[RPBE] Cl2 adsorbate on the clean (111) surface of palladium, coverage 0.95 per nm², reacted: split into 2 × Cl (on Pd), 1 Cl-Cl bond opened: shortest bond from adsorbate Cl to surface Pd = 2.48 Å
[DFT-PBEsol] interstitial F at the coincidence interface of B20 CoSi(001) with TiN(001), one solute per 0.77 nm² of interface, lattice-matched at 4:9 surface cells with a 0° twist, mismatch strain of -2.4% and -2.4% taken up by TiN (remark: not checked against measurements; an idealized interface, with no sites tried inside the TiN; the interface was relaxed in a higher electronic state): segregation energy from an interstitial site in bulk CoSi (negative if bound) (most stable site) = -4.65 eV
[HISS] zinc-blende GaP [F-43m], Sn on P's site, net spin 2 μB at charge +1 and 1 μB at charge 0 (remark: the spin is unsure): mass-weighted displacement ΔQ between the charge states (+1/0) = 2.09 amu^½ Å, largest displacement of an atom between the charge states (+1/0) = 0.11 Å
[RPBE on rescaled r2SCAN geometries] Cu3Al [#59], free-standing [100] nanowire (d = 0.47 nm), with a the shorter of a and b, 6 atoms per period, composition Al2Cu4 (remark: not checked against measurements): excess energy over the bulk crystal (0 K, surplus atoms referred to Al metal) = 0.893 eV/atom, excess energy per nominal surface area (0 K, surplus atoms referred to Al metal) = 1.33 J/m²
[r2SCAN with a full core hole] amorphous In-Ga oxide (In:Ga = 1:2), O atom (neighbours Ga at 1.86 Å (which has 4 O), Ga at 1.95 Å (5 O), In at 2.13 Å (6 O)), defect-free, quenched sample 3, 1 eV broadening, energy scale calibrated to ZnO's measured peak (remark: not checked against measurements; a learned potential made the glass): peak cross-section of the O K-edge absorption (1st of 5 peaks) = 1.09 Mb, peak cross-section of the O K-edge absorption (2nd of 5 peaks) = 0.62 Mb, peak cross-section of the O K-edge absorption (3rd of 5 peaks) = 0.84 Mb, peak cross-section of the O K-edge absorption (4th of 5 peaks) = 0.45 Mb, peak cross-section of the O K-edge absorption (5th of 5 peaks) = 0.47 Mb
[HSE06 on r2SCAN geometries] GaN [P63mc], N vacancy at the perfect basal screw dislocation, Burgers vector 1/3⟨11-20⟩, line along ⟨11-20⟩, core structure: shuffle set, in the middle of a six-membered ring, one defect per 12.7 Å of line (remark: the same calculation in r2SCAN missed its lab check in Si; the core shifts or is rebuilt, so it depends on the defects' spacing): binding energy to the dislocation (positive if they attract, Fermi level 0.16 eV above the valence band) = 2.19 eV, binding energy to the dislocation (positive if they attract, Fermi level 2.98 eV above the valence band) = 2.72 eV
[DD-PBE0 on HSE06 geometries] diamond cubic Si [Fd-3m], Se on Si's site next to Se on Si's site, charge +1, spin 1/2, about D3d symmetry, nucleus: Si with 4 Si at 2.35 to 2.36 Å, 4.45 Å from the atom with the most spin, mean of 6 alike (remark: probably depends on the cell's size; sensitive to the k-mesh; rough, as it's sensitive to the k-mesh; the isotropic part lacks core polarization): isotropic ²⁹Si hyperfine coupling a = -9.22 MHz, axial ²⁹Si hyperfine coupling b (A∥ = a + 2b) = 0.04 MHz
[DFT (r2SCAN)] monoclinic HfO2 [P21/c], S on O's site next to S on O's site, charge 0, on the O site with 3 Hf at 2.04 to 2.14 Å: Bader charge of O (one atom 4.0 Å from the defect's centre) = -1.35 e, Bader charge of O (one atom 4.1 Å from the defect's centre) = -1.35 e, Bader charge of Hf (one atom 4.7 Å from the defect's centre) = 2.65 e, Bader charge of O (one atom 5.8 Å from the defect's centre) = -1.34 e
[r2SCAN+rVV10] orthorhombic (Pca2_1) Hf0.5Zr0.5O2(001) ferroelectric capacitor with Ti-terminated TiN(111) electrodes at zero bias, 8 cation planes thick, ordered alloy, rock-salt TiN strained to fit the film, single domain, polarization counted from cubic fluorite, with Ga in place of all the outermost cations and 1/2 O removed for each outermost cation at its top interface, polarized away from the top interface, planes counted from the interface that the polarization points away from (remark: not checked against measurements; an interface reacted; the film became distorted at an interface): density of states at the Fermi level in cation plane 1 = 0.060 per eV per cation, density of states at the Fermi level in cation plane 2 = 0.0090 per eV per cation, density of states at the Fermi level in cation plane 3 = 0.00095 per eV per cation, density of states at the Fermi level in cation plane 4 = 8.2e-05 per eV per cation, density of states at the Fermi level in cation plane 5 = 0.00032 per eV per cation, density of states at the Fermi level in cation plane 6 = 0.0057 per eV per cation
[CCSD(T) with measured sublimation enthalpies] the reaction Mo(PhEt)2(g) + 32 H2O(g) → Mo(s) + 16 CO2(g) + 42 H2(g), PhEt: ethylbenzene: reaction enthalpy at 298 K = 13.81 eV
[hybrid DFT (HSE06)] indium gallium zinc oxide (InGaZnO4) [#10], v(Zn)-W(In), Ga and Zn ordered in rows, charge 0, spin 1/2, on the In site with 6 O at a mean 2.19 Å, about C1 symmetry, nucleus: Ga with 5 O at 1.86 to 2.04 Å, 3.15 Å from the atom with the most spin (remark: sensitive to the k-mesh; the isotropic part lacks core polarization): principal ⁶⁹Ga hyperfine value (smallest in size) = 163 MHz, principal ⁶⁹Ga hyperfine value (middle in size) = 163 MHz, principal ⁶⁹Ga hyperfine value (largest in size) = 170 MHz
[r2SCAN+rVV10] a bilayer of α-In2Se3-type In2S3 (fourfold side down) on α-In2Se3-type In2S3 (fourfold side up) in AcBbA AbBcA stacking, at -2% biaxial strain, sites lettered from the bottom, anions in capitals (remark: not checked against measurements; a layer's own planes slip at some shifts, so it may keep its form only by symmetry): energy relative to AcBbA BcCaB stacking = 79.62 meV per unit cell, interlayer spacing between the facing atomic planes = 3.761 Å
[harmonic transition-state theory on RPBE//rev-vdW-DF2] SiH3SiH2–H bond-breaking step Si2H6* → SiH3SiH2* + H* on Ni-terminated δ-Ni2Si(100) (b < a < c) with 13.4 Si nm⁻² preadsorbed, A = 1.05 nm² (remark: the surface itself rearranges): log10 of the backward rate constant in s⁻¹ (300 °C, per site at unit coverages) = -4.4, log10 of the reaction probability per collision from the gas (300 °C) = -10.8
[r2SCAN+rVV10] (110) surface of germanium with every outermost atom terminated by a single hydrogen atom, etch step (*Ge)(*GeH)2GeF + H2O(g) → (*GeH)2GeF(OH) + *GeH (H2O breaking the Ge-Ge back bond), in-plane cell area of 1.36 nm²: zero-point correction to the activation barrier (from the adsorbed state) = -0.11 eV, zero-point correction to the transition-state energy (relative to the separated reactants) = -0.06 eV, zero-point correction to the adsorption energy before reaction = 0.06 eV, zero-point correction to the reaction energy (from the separated reactants to the product) = -0.02 eV
[rev-vdW-DF2] an adlayer of chd on Ir(100), 1.19 nm² cell, chd: 1,3-cyclohexadiene (remark: at best metastable in rev-vdW-DF2; a forced packing, past saturation): work function (4.2 per nm²) = 3.92 eV, mean Bader charge per adsorbate (4.2 per nm²) = -0.19 e, work function (5.0 per nm²) = 3.72 eV, mean Bader charge per adsorbate (5.0 per nm²) = -0.23 e
[DD-r2SCAN] aluminium nitride (AlN), Al(i), M_tot = 1 μ_B at q = 0, M_tot = 0 μ_B at q = -1, metastable state at q = 0 (remark: such values missed their lab check): emission width at 0 K (hole capture at charge -1) = 0.41 eV
[ωB97M-V/SMD//B3LYP-D4 with no outer waters] the aqueous conversion of [Sn(HPO4)(OH)3(H2O)2]⁻ (octahedral, singlet, ligand bound by 1 phosphoryl O, protonated at phosphoryl O) to [Sn(H2PO4)(OH)4]⁻ (trigonal bipyramidal, singlet, ligand bound by 1 phosphoryl O, protonated at phosphoryl O ×2), balanced by liquid water; ligand, in any protonation state: phosphate (remark: not checked against measurements): standard Gibbs energy change at 25 °C = 4.6 kJ/mol
[PW6B95-D3(BJ)//ωB97X-D3(BJ)] homogeneous gas-phase ligand metathesis RuF5 + SiH3N(CH3)2 → Ru(N(CH3)2)F4 + SiH3F (remark: not checked against measurements): reaction enthalpy at 298 K = -236.1 kJ/mol
[HSE06 on r2SCAN+rVV10 geometries] planar-constrained hexagonal h-AlN with 12.5% of the cations replaced by Ga and 12.5% by Y, fully relaxed, single Al36Ga6Y6N48 SQS (remark: this method missed its lab check): calculated band gap (counting any defect levels) = 3.59 eV
[DFT (r2SCAN)] amorphous GaZnO_x (Ga/Zn = 1/2), Zn atom (bonded to 4 O; 3.26 Å from the defect) at interstitial H (charge -1; as H on metal; nearest metals Zn at 1.6 Å, Zn at 1.7 Å, Zn at 2.3 Å, Zn at 2.5 Å and Ga at 2.9 Å) (remark: such values missed their lab check; a learned potential made the glass; usually not the lowest form at this charge): quadrupole coupling C_Q of ⁶⁷Zn = 19.4 MHz, field-gradient asymmetry η = 0.68
[r2SCAN+rVV10 with PBEsol's Born charges and ε∞] perovskite (SrZrO3)_8 cell with 1 Sr missing and W occupying 1 of the Zr positions, lowest-energy config. found, stress = 0, SG P1, pseudocubic a ≤ b ≤ c, single domain, 0 K, const. strain (remark: this method missed its lab check; the cell is polar, so this may be a frozen ferroelectric's response): lowest principal static permittivity = 34.2, middle principal static permittivity = 44.9, highest principal static permittivity = 49.9
[optB88-vdW//rev-vdW-DF2] TiCpCl3 adsorbed on Si/Ti-terminated Ti5Si3(0001) (remark: the same calculation in rev-vdW-DF2 missed its lab check; the program warned about an electronic state): adsorption energy (negative if bound) = -2.60 eV, formation energy (against Ti(s), CH4(g), HCl(g) and H2(g)) = -1.70 eV
[r2SCAN+rVV10] an SnS-type monolayer of PbGeSe2 (Ge and Se above, Pb and Se below), relaxed from a polar start (remark: not checked against measurements; another form is lower than the polar one): valence band maximum relative to the vacuum above (at 0.83 of the way from Γ to X) = -5.212 eV, conduction band minimum relative to the vacuum above (at Y) = -3.955 eV
[RPBE//rev-vdW-DF2] bond scission in CH3OH* to give CH3* and OH* on Rh(211) with a pre-existing CO adlayer of density 9.4 nm⁻², A = 1.07 nm² (remark: the reactant is unbound in this method, so this means little): activation barrier from the adsorbed reactant = 2.30 eV